At the rVV10 level, Sb4TeSe3Br4 (space group P3m1) shows a conduction-band effective mass of 0.36 m₀.